Formula	Case	Functional	Remark	Lower limit of log10 of the uptake-rate ratio Mo(110)/SiOCH at 150 °C	Upper bound for the uptake rate on Mo(110) relative to that on SiOCH, as log10, at 150 °C
bare Mo(110) versus methylated amorphous SiO2 (a model of SiOCH), with 2.8 Si-CH3 and 1.4 OH per nm²	initial uptake of bis(ethylcyclopentadienyl)ruthenium after the inhibitor acetic acid (100 Pa; a layer with a one-molecule gap in each cell wherever it stays, which leaves SiOCH with none), precursor at 10 Pa	transition-state theory on rev-vdW-DF2//r2SCAN+rVV10 (no better than guessing on published processes)	this method missed its lab check on sticking probabilities; first steps on ideal surfaces, not a film's selectivity; one patch of a glass that a learned potential made; the limits are for a further step that takes 1 s or no time; the slab may have a lower form; this approach missed its lab check on selectivity; uptake on SiOCH may be too high	16.2	19.2